{"compound": "amorphous InGaZnO₄ with a low mass density of 4.75 g cm⁻³", "system": "In atom (with a share of the trapped electrons; neighbours O at 2.12, 2.17 and 2.63 Å; nearest metal Zn at 2.73 Å; 2.98 Å from the defect) at interstitial H (charge -1; as a hydroxyl; nearest metals In at 2.5 Å, Zn at 2.5 Å, In at 2.8 Å, Ga at 2.9 Å and In at 3.0 Å)", "method": "HSE06 ΔSCF on r²SCAN geometries", "remark": "not checked against measurements; a learned potential made the glass; metals trap two of the electrons, and in HSE06 such forms are almost never as stable as charge +1; without the cell's charged background, about 0.2 eV higher per unit of positive charge", "In 3d core-level shift (CLS) from the mean In binding energy in the pristine film [eV]": -0.26}